Bi4Se3S3 (space group Pmc21)
functional: the single-layer tool (HSE06, on r2SCAN+D4's structure)
band gap E_g of an isolated single layer at the HSE06 level: 1.86 eV

In1 Ni4 Sb1 (space group P6̄m2, no. 187)
functional: DFT-r2SCAN
volume per atom: 13.6 Å3/atom